We ran r²SCAN-D4/SMD//B3LYP-D4 on Ge–O bond cleavage in Ge(OH)F₂-OSiH₃ (a cluster model of SiGe oxide) by HF in aqueous solution (extra explicit waters: 3, etchant: 1 M, mechanism: associative, path: alternative to the lowest found) (remark: this method missed its lab check) and found that its activation free energy at 25 °C (largest rise from the reactants or any earlier minimum) is 45.3 kJ mol⁻¹. When gaseous CHI2 (name: diiodomethyl radical) is calculated with binary-encounter-Bethe (BEB) theory on G0W0 levels//ωB97X-D3(BJ) (remark: not checked against measurements), the electron impact energy at maximum σ_ion is 56 eV.